DFT results

1. self-trapped holes (peroxide, charge state +2) in amorphous In-Zn-O (In:Zn = 1:1), charge +2, as a peroxide ion, with O bonded to Zn at 1.99 Å, Zn at 1.99 Å, Zn at 2.46 Å, and O bonded to Zn at 1.96 Å, In at 2.33 Å: r2SCAN meta-GGA (remark: a learned potential made the glass; the holes would rather be in the valence band) r(O–O) 1.496 Å, highest defect-mode frequency in the harmonic, fixed-host approximation 838 cm^-1, average partial charge of that oxygen from Bader analysis -0.71 e
2. peroxide defect formed by hole self-trapping (charge state +2) in amorphous In-Ga-Zn-O (In:Ga:Zn = 1:3:6), charge +2, as a peroxide ion, with O bonded to Zn at 1.92 Å, Zn at 2.04 Å, and O bonded to Zn at 2.04 Å, Zn at 2.06 Å, Zn at 2.37 Å: r2SCAN meta-GGA (remark: a learned potential made the glass; the holes would rather be in the valence band) r(O–O) 1.514 Å, highest defect-mode frequency in the harmonic, fixed-host approximation 814 cm^-1, average partial charge of that oxygen from Bader analysis -0.71 e
3. an interstitial O2 molecule in amorphous In-Zn oxide (In:Zn = 1:5), charge -1, as a superoxide ion, with O bonded to Zn at 2.03 Å, Zn at 2.16 Å, Zn at 2.33 Å, and O bonded to Zn at 2.08 Å, Zn at 2.37 Å: r2SCAN meta-GGA (remark: a learned potential made the glass) r(O–O) 1.344 Å, highest defect-mode frequency in the harmonic, fixed-host approximation 1061 cm^-1, average partial charge of that oxygen from Bader analysis -0.46 e
4. interstitial oxygen in amorphous InGaZnO4 quenched at 270 K/ps, charge 0, as a peroxide ion, with O bonded to Ga at 1.90 Å, Ga at 2.04 Å, and O bonded to In at 2.31 Å, Zn at 2.31 Å, In at 2.63 Å: r2SCAN meta-GGA (remark: a learned potential made the glass) r(O–O) 1.493 Å, highest defect-mode frequency in the harmonic, fixed-host approximation 847 cm^-1, average partial charge of that oxygen from Bader analysis -0.72 e
5. interstitial O2 molecule in amorphous In-Ga-Zn oxide (In:Ga:Zn = 3:1:2), charge 0, O2 molecule with spin multiplicity 3, neither oxygen atom bound to a metal: r2SCAN meta-GGA (remark: a learned potential made the glass) r(O–O) 1.213 Å, highest defect-mode frequency in the harmonic, fixed-host approximation 1499 cm^-1, average partial charge of that oxygen from Bader analysis -0.09 e
6. interstitial O2 molecule in amorphous In-Ga-Zn oxide (In:Ga:Zn = 10:1:1), charge 0, O2 molecule with spin multiplicity 3, neither oxygen atom bound to a metal: r2SCAN meta-GGA (remark: a learned potential made the glass) r(O–O) 1.216 Å, highest defect-mode frequency in the harmonic, fixed-host approximation 1494 cm^-1, average partial charge of that oxygen from Bader analysis -0.08 e
7. O interstitial in 1:4:1 (In:Ga:Zn) amorphous In-Ga-Zn oxide, charge 0, as a peroxide ion, with O bonded to Ga at 1.96 Å, In at 2.28 Å, and O bonded to Ga at 1.97 Å, Ga at 2.11 Å: r2SCAN meta-GGA (remark: a learned potential made the glass) r(O–O) 1.464 Å, highest defect-mode frequency in the harmonic, fixed-host approximation 918 cm^-1, average partial charge of that oxygen from Bader analysis -0.71 e
8. (O2)_i in a-InGaO (In:Ga = 1:1), charge -2, as a peroxide ion, with O bonded to Ga at 2.02 Å, In at 2.27 Å, In at 2.36 Å, and O bonded to Ga at 2.07 Å, In at 2.27 Å: r2SCAN meta-GGA (remark: a learned potential made the glass) r(O–O) 1.476 Å, highest defect-mode frequency in the harmonic, fixed-host approximation 891 cm^-1, average partial charge of that oxygen from Bader analysis -0.73 e
9. interstitial O2 molecule in amorphous In-Ga-Zn oxide (In:Ga:Zn = 1:1:2), charge -2, as a peroxide ion, with O bonded to Ga at 1.98 Å, Zn at 2.31 Å, Zn at 2.37 Å, and O bonded to Ga at 1.97 Å, Zn at 1.98 Å: r2SCAN meta-GGA (remark: a learned potential made the glass) r(O–O) 1.486 Å, highest defect-mode frequency in the harmonic, fixed-host approximation 871 cm^-1, average partial charge of that oxygen from Bader analysis -0.72 e
10. an interstitial O2 molecule in amorphous In-Zn oxide (In:Zn = 1:3), charge 0, as a triplet O2 molecule, with O bonded to no metal, and O bonded to no metal: r2SCAN meta-GGA (remark: a learned potential made the glass) r(O–O) 1.217 Å, highest defect-mode frequency in the harmonic, fixed-host approximation 1467 cm^-1, average partial charge of that oxygen from Bader analysis -0.10 e
11. an interstitial O2 molecule in amorphous Ga-Zn oxide (Ga:Zn = 1:2), charge -2, as a peroxide ion, with O bonded to Zn at 1.97 Å, Zn at 2.00 Å, and O bonded to Ga at 1.98 Å, Zn at 1.98 Å: r2SCAN meta-GGA (remark: a learned potential made the glass) r(O–O) 1.468 Å, highest defect-mode frequency in the harmonic, fixed-host approximation 891 cm^-1, average partial charge of that oxygen from Bader analysis -0.71 e
12. interstitial O in amorphous In-Zn oxide (In:Zn = 2:1), charge 0, as a peroxide ion, with O bonded to Zn at 2.03 Å, In at 2.18 Å, Zn at 2.44 Å, and O bonded to Zn at 2.09 Å, In at 2.28 Å, In at 2.56 Å: r2SCAN meta-GGA (remark: a learned potential made the glass) r(O–O) 1.504 Å, highest defect-mode frequency in the harmonic, fixed-host approximation 828 cm^-1, average partial charge of that oxygen from Bader analysis -0.71 e